Simulation summary

Calculations on V₆Mo₅In (Immm, #71) with r2SCAN+rVV10 yield an average DOS within approximately ±0.4 eV of the Fermi level of 0.760 states/eV per atom.
With PBEsol+SOC, we obtain for S at the Cl position in LiH₃N₃C₃O₃Cl (R3m, #160) (1 in 4) a M_tot per cell of 0.998 μ_B, a largest local spin magnetic moment μ_spin of 0.502 μ_B and a highest atom-resolved orbital moment mL in absolute value of 0.001 μ_B.
Calculations on Cd₃Zn₂Se₂Te₃(100) surface (Imm2, #44) (4.3 Å film) with hybrid DFT (HSE06) yield a CBM depth below vacuum of 3.25 eV.
Calculations on ScRu₄Sn₆(001) surface (I-42m, #121) (4.9 Å film) with hybrid DFT (HSE06) yield a calculated electronic band gap of 0.00 eV.
With HISS, we obtain for Fr₂TaOCl₅(100) surface (I4mm, #107) (14.2 Å film) (remark: doubtful: it includes the strain energy of another functional's geometry) an E_surf of 0.07 J/m².
Calculations on Ba₂SiO₂S₂ (P2₁/m, #11) with MACE-MPA-0+D3(BJ) (machine-learned potential) yield a compression modulus of 43 GPa.
With rMS-RPBEl, we obtain for H₂InPO₅(100) surface (P-1, #2) (10.4 Å film) (remark: doubtful: it includes the strain energy of another functional's geometry) an E_surf of 0.75 J/m².
With hybrid DFT (HSE06), we obtain for Pd₅Ag₄(100) surface (I4/mmm, #139) (8.4 Å film) an average DOS within approximately ±0.2 eV of the Fermi level of 0.435 states/eV per atom.